Simulation summary

MgTaNbO₆ (space group No. 113) | HSE06@PBE | computed smallest direct gap: 4.362 eV
Pb₂BiTaO₆ (space group No. 38) | AM05 | computed smallest direct gap: 1.863 eV